1. 4H-SiC (P63mc) with N on 0.781% of the C sites (3.8×10²⁰ cm⁻³), periodic array of neutral dopants, site beside 4 Si (hexagonal), at the undoped r2SCAN lattice, site symmetry 3m, no spin-orbit coupling: TASK on r2SCAN geometries (remark: not checked against measurements; another form is close in energy, and other methods may prefer it) rms electron–impurity matrix element times supercell volume at momentum transfer 1.18 Å⁻¹, 0.00 eV from the band edge 37 eV Å³
2. Se-substituted InAs (F-43m, 3.12% Se occupancy on the As site, 5.6×10²⁰ cm⁻³), periodic dopant array, charge state q = 0, cell fixed to the undoped r2SCAN+rVV10 lattice, no SOC: HSE06 on r2SCAN geometries (remark: not checked against measurements) rms electron–impurity matrix element times supercell volume at momentum transfer 0.90 Å⁻¹, 1.27 eV from the band edge 51 eV Å³
3. ZnO (space group P63mc) with 1.39% Mg occupancy of the Zn sites (5.9×10²⁰ Mg atoms per cm³), neutral dopants arranged periodically, fixed undoped r2SCAN cell, without spin-orbit interaction: r2SCAN meta-GGA (remark: not checked against measurements) rms electron–impurity matrix element times supercell volume at momentum transfer 0.40 Å⁻¹, 0.54 eV from the band edge 27 eV Å³
4. SnO2 (P42/mnm) at a substitutional Si doping level of 8.6×10²⁰/cm³ (3.12% of Sn positions), neutral dopants arranged periodically, fixed undoped r2SCAN cell, without spin-orbit interaction: LAK on r2SCAN geometries (remark: not checked against measurements) rms electron–impurity matrix element times supercell volume at momentum transfer 0.66 Å⁻¹, 1.28 eV from the band edge 21 eV Å³
5. Zn-site-doped InGaZnO4 (R3m, Zr/(Zr + Zn) = 6.25 at.%, N_Zr = 7.7×10²⁰ cm⁻³), layered Ga/Zn ordering, periodically repeated neutral impurities, r2SCAN lattice of the pure host crystal, spin-orbit coupling not included: r2SCAN meta-GGA (remark: not checked against measurements) rms electron–impurity matrix element times supercell volume at momentum transfer 0.60 Å⁻¹, 1.09 eV from the band edge 11 eV Å³
6. Si (Fd-3m) doped with 0.781 at.% substitutional Te (3.9×10²⁰ cm⁻³), neutral dopants arranged periodically, fixed undoped r2SCAN cell, without spin-orbit interaction: r2SCAN meta-GGA (remark: not checked against measurements) rms electron–impurity matrix element times supercell volume at momentum transfer 0.58 Å⁻¹, 0.04 eV from the band edge 29 eV Å³
7. 3C-SiC (F-43m) with P on 0.926% of the C sites (4.5×10²⁰ cm⁻³), periodic array of neutral dopants, at the undoped r2SCAN lattice, no spin-orbit coupling: r2SCAN meta-GGA (remark: not checked against measurements) rms electron–impurity matrix element times supercell volume at momentum transfer 1.44 Å⁻¹, 0.00 eV from the band edge 69 eV Å³
8. Sb-substituted SiGe (F-43m, 3.12% Sb occupancy on the Si site, 7.3×10²⁰ cm⁻³), periodically doped ordered alloy, neutral impurities, r2SCAN cell parameters from before doping, excluding SOC: LAK on r2SCAN geometries (remark: not checked against measurements) rms electron–impurity matrix element times supercell volume at momentum transfer 0.57 Å⁻¹, 0.04 eV from the band edge 4 eV Å³
9. Si (Fd-3m) doped with 1.85 at.% substitutional Ge (9.2×10²⁰ cm⁻³), neutral dopants arranged periodically, fixed undoped r2SCAN cell, without spin-orbit interaction: r2SCAN meta-GGA (remark: not checked against measurements) rms electron–impurity matrix element times supercell volume at momentum transfer 1.09 Å⁻¹, 0.14 eV from the band edge 10 eV Å³
10. ZnO (space group P63mc) with 1.39% Ge occupancy of the Zn sites (5.9×10²⁰ Ge atoms per cm³), neutral dopants arranged periodically, fixed undoped r2SCAN cell, without spin-orbit interaction: r2SCAN meta-GGA (remark: not checked against measurements) rms electron–impurity matrix element times supercell volume at momentum transfer 0.40 Å⁻¹, 0.54 eV from the band edge 170 eV Å³
11. Si-substituted beta-Ga2O3 (C2/m, Ga-site fraction 1.67%, dopant concentration 6.3×10²⁰ cm⁻³), r2SCAN cell dimensions of the dopant-free crystal, periodic neutral dopants on 4-coordinate sites with O ligands, spin-orbit effects excluded: LAK on r2SCAN geometries (remark: not checked against measurements) rms electron–impurity matrix element times supercell volume at momentum transfer 0.56 Å⁻¹, 0.92 eV from the band edge 26 eV Å³
12. Zn-site-doped InGaZnO4 (R3m, Sn/(Sn + Zn) = 6.25 at.%, N_Sn = 7.7×10²⁰ cm⁻³), layered Ga/Zn ordering, periodically repeated neutral impurities, r2SCAN lattice of the pure host crystal, spin-orbit coupling not included: r2SCAN meta-GGA (remark: not checked against measurements; its carriers just fill a band of the ordered array, and might be free in a random alloy) rms electron–impurity matrix element times supercell volume at momentum transfer 0.60 Å⁻¹, 1.09 eV from the band edge 210 eV Å³
13. heavily magnesium-doped ZnO (P63mc, 2.78% of the zinc replaced, 1.2×10²¹ dopant atoms/cm³), neutral dopants arranged periodically, fixed undoped r2SCAN cell, without spin-orbit interaction: r2SCAN meta-GGA (remark: not checked against measurements) rms electron–impurity matrix element times supercell volume at momentum transfer 0.60 Å⁻¹, 1.05 eV from the band edge 24 eV Å³
14. heavily doped InGaZnO4 (R3m) in which 1.4×10²¹ zirconium atoms per cm³ replace 11.1% of the gallium atoms, layered Ga/Zn ordering, periodically repeated neutral impurities, r2SCAN lattice of the pure host crystal, spin-orbit coupling not included: TASK on r2SCAN geometries (remark: not checked against measurements) rms electron–impurity matrix element times supercell volume at momentum transfer 0.73 Å⁻¹, 1.51 eV from the band edge 57 eV Å³
15. Ge-substituted beta-Ga2O3 (C2/m, Ga-site fraction 1.67%, dopant concentration 6.3×10²⁰ cm⁻³), neutral dopants periodically arranged on Cs sites with 4-fold oxygen coordination, undoped lattice constants from r2SCAN, SOC omitted: LAK on r2SCAN geometries (remark: not checked against measurements; another form is close in energy, and other methods may prefer it) rms electron–impurity matrix element times supercell volume at momentum transfer 0.56 Å⁻¹, 0.92 eV from the band edge 70 eV Å³
16. heavily strontium-doped ZnO (P63mc, 2.78% of the zinc replaced, 1.2×10²¹ dopant atoms/cm³), neutral dopants arranged periodically, fixed undoped r2SCAN cell, without spin-orbit interaction: TASK on r2SCAN geometries (remark: not checked against measurements) rms electron–impurity matrix element times supercell volume at momentum transfer 0.60 Å⁻¹, 1.05 eV from the band edge 66 eV Å³